formula; case; theory; remark; result
native oxide of molybdenum, modeled as amorphous MoO3 with 4.1 OH per nm²; "reaction [C2H3O2]* + Hf(NMe2)4 → NMe2* + [C2H3O2]Hf(NMe2)3* (Hf(NMe2)4 = tetrakis(dimethylamido)hafnium) at a full inhibitor layer of acetic acid (bound by AcOH + OH* → C2H3O2* + H2O; 4.1 per nm²), 1.46 nm² cell, gas at 10 Pa"; transition-state theory on HSE06-D3(BJ)//r2SCAN+rVV10; "not checked against measurements; a lower path may exist; a structure isn't fully relaxed; from a constrained structure, not a true saddle; includes a rearrangement of the surface; one patch of a glass that a learned potential made; the reference layer relaxed to a lower form; with estimated vibrations"; log10 of the site-normalized forward reaction rate in s⁻¹ at 250 °C, treating the reaction as irreversible 2.3
clean ruthenium (0001) surface; "reaction [C2H5O]* + MoO2Cl2 → Cl* + [C2H5O]MoO2Cl* at a full inhibitor layer of ethanol (bound by EtOH → C2H5O* + ½ H2; 5.7 per nm²), less one molecule per cell,, 1.57 nm² cell, gas at 10 Pa"; transition-state theory on r2SCAN+rVV10; "not checked against measurements; the adsorbed precursor is ionized, so this holds only at about one per cell; with estimated vibrations"; log10 of the site-normalized forward reaction rate in s⁻¹ at 400 °C, treating the reaction as irreversible 4.2
clean cobalt (0001) surface; "reaction MoO2Cl2 → MoO2Cl* + Cl* at a full inhibitor layer of ethanol (bound by EtOH → C2H5O* + ½ H2; 5.4 per nm²), less one molecule per cell,, 1.47 nm² cell, gas at 10 Pa"; transition-state theory on rev-vdW-DF2//r2SCAN+rVV10; "not checked against measurements; a higher saddle may lie on the way; the reference layer relaxed to a lower form; with estimated vibrations"; log10 of the site-normalized forward reaction rate in s⁻¹ at 400 °C, treating the reaction as irreversible 4.2
clean (100) surface of TiN; reaction SiMe3(OMe) → SiMe3* + OMe* (SiMe3(OMe) = methoxytrimethylsilane), 1.16 nm² cell, gas at 10 Pa; transition-state theory on r2SCAN+rVV10; "this method missed its lab check on sticking probabilities; a higher saddle may lie on the way; no saddle was found; the path is probably at a poor site"; log10 of the site-normalized forward reaction rate in s⁻¹ at 250 °C, treating the reaction as irreversible 4.3
amorphous HfO2 with 6.7 OH/nm²; reaction BuPO3H2 → PC4H10O3* + H* (BuPO3H2 = butylphosphonic acid), 1.19 nm² cell, gas at 10 Pa; transition-state theory on optB88-vdW//r2SCAN+rVV10; "r2SCAN+rVV10 missed its lab check on sticking probabilities; no saddle was found; one patch of a glass that a learned potential made"; log10 of the site-normalized forward reaction rate in s⁻¹ at 250 °C, treating the reaction as irreversible 4.3
clean molybdenum (110) surface; "reaction MoO2Cl2 → MoO2Cl* + Cl* at a full inhibitor layer of benzaldehyde (bound by benzaldehyde → C7H5O* + ½ H2; 2.0 per nm²), 1.54 nm² cell, gas at 10 Pa"; transition-state theory on r2SCAN+rVV10; "not checked against measurements; the inhibitors move aside, over an unknown barrier; with estimated vibrations"; log10 of the site-normalized forward reaction rate in s⁻¹ at 400 °C, treating the reaction as irreversible 3.7
bare a-Al2O3; reaction Hf(MeCp)2Me(OMe) → Hf(MeCp)2(OMe)* + Me* (Hf(MeCp)2Me(OMe) = methoxo(methyl)bis(methylcyclopentadienyl)hafnium), 1.11 nm² cell, gas at 10 Pa; transition-state theory on optB88-vdW//r2SCAN+rVV10; "r2SCAN+rVV10 missed its lab check on sticking probabilities; no saddle was found; one patch of a glass that a learned potential made; the adsorbed molecule has a nearly broken bond"; log10 of the site-normalized forward reaction rate in s⁻¹ at 250 °C, treating the reaction as irreversible 4.1
amorphous Ta2O5 with 4.7 OH/nm²; reaction O-H* + Mo(C6H6)2 → O-Mo(C6H6)(C6H6·H)*, 1.27 nm² cell, gas at 10 Pa; transition-state theory on HSE06-D3(BJ)//r2SCAN+rVV10; "r2SCAN+rVV10 missed its lab check on sticking probabilities; a lower path may exist; a structure isn't fully relaxed; one patch of a glass that a learned potential made; the slab has a lower form"; log10 of the site-normalized forward reaction rate in s⁻¹ at 250 °C, treating the reaction as irreversible -0.9
amorphous SiO2 with 4.1 OH/nm²; reaction O-H* + Mo(C6H6)2 → O-Mo(C6H6)(C6H6·H)*, 1.45 nm² cell, gas at 10 Pa; transition-state theory on r2SCAN+rVV10; "this method missed its lab check on sticking probabilities; a lower path may exist; a structure isn't fully relaxed; one patch of a glass that a learned potential made; the slab has a lower form"; log10 of the site-normalized forward reaction rate in s⁻¹ at 250 °C, treating the reaction as irreversible -0.2
amorphous InGaZnO4 with 6.9 OH/nm²; reaction MoO2Cl2 → MoO2Cl* + Cl*, 1.16 nm² cell, gas at 10 Pa; transition-state theory on optB88-vdW//r2SCAN+rVV10; "r2SCAN+rVV10 missed its lab check on sticking probabilities; no saddle was found; one patch of a glass that a learned potential made; the adsorbed molecule has a nearly broken bond; the slab has a lower form"; log10 of the site-normalized forward reaction rate in s⁻¹ at 250 °C, treating the reaction as irreversible 4.2
clean tungsten (110) surface; "reaction HfCl4 → HfCl3* + Cl* at a full inhibitor layer of methanethiol (bound by MeSH → CH3S* + ½ H2; 8.1 per nm²), 1.48 nm² cell, gas at 10 Pa"; transition-state theory on r2SCAN+rVV10; "not checked against measurements; other bonds change too; the inhibitors move aside, over an unknown barrier; with estimated vibrations"; log10 of the site-normalized forward reaction rate in s⁻¹ at 250 °C, treating the reaction as irreversible 4.1
native oxide of tungsten, modeled as amorphous WO3 with 4.1 OH per nm²; "reaction Hf(NMe2)4 → HfC8H24N4(H2)* (in which the surface's O-H bond parts, with what it took from the surface in brackets; Hf(NMe2)4 = tetrakis(dimethylamido)hafnium), 1.46 nm² cell, gas at 10 Pa"; transition-state theory on HSE06-D3(BJ)//r2SCAN+rVV10; "r2SCAN+rVV10 missed its lab check on sticking probabilities; no saddle was found; one patch of a glass that a learned potential made"; log10 of the site-normalized forward reaction rate in s⁻¹ at 250 °C, treating the reaction as irreversible 4.1
clean copper (111) surface; reaction Mo(CO)6 → Mo(CO)5* + CO*, 0.88 nm² cell, gas at 10 Pa; transition-state theory on r2SCAN+rVV10; "this method missed its lab check on sticking probabilities; no saddle was found"; log10 of the site-normalized forward reaction rate in s⁻¹ at 250 °C, treating the reaction as irreversible 4.2
bare Si0.5Ge0.5(100), with buckled dimers (p(2×2)); reaction BCl3 → BCl2* + Cl*, 1.22 nm² cell, gas at 10 Pa; transition-state theory on rev-vdW-DF2//r2SCAN+rVV10; "this method missed its lab check on sticking probabilities; no saddle was found; one random arrangement of the alloy"; log10 of the site-normalized forward reaction rate in s⁻¹ at 250 °C, treating the reaction as irreversible 4.3
disordered RuO2 layer on Ru(0001), with 3.8 OH per nm² (a model of ruthenium's native oxide); "reaction MoCl5 → MoCl4* + Cl* at a full inhibitor layer of bis(dimethylamino)dimethylsilane (bound by SiMe2(NMe2)2 + H* → SiC4H12N* + C2H7N; 1.9 per nm²), 1.57 nm² cell, gas at 10 Pa"; transition-state theory on optB88-vdW//r2SCAN+rVV10; "not checked against measurements; from a constrained structure, not a true saddle; its electronic state is in doubt; one patch of a glass that a learned potential made; other bonds change too; the adsorbed precursor is ionized, so this holds only at about one per cell; with estimated vibrations"; log10 of the site-normalized forward reaction rate in s⁻¹ at 400 °C, treating the reaction as irreversible 4.1
GaN(0001), with OH on three in four of the top Ga atoms and H2O on the rest; "reaction SiMe3(NMe2) → SiC5H15N(H)* (in which the surface's O-H bond parts, with what it took from the surface in brackets; SiMe3(NMe2) = (dimethylamino)trimethylsilane), 1.05 nm² cell, gas at 10 Pa"; transition-state theory on optB88-vdW//r2SCAN+rVV10; "r2SCAN+rVV10 missed its lab check on sticking probabilities; no saddle was found; the polar slab has an unscreened field; the slab has a lower form"; log10 of the site-normalized forward reaction rate in s⁻¹ at 250 °C, treating the reaction as irreversible 4.3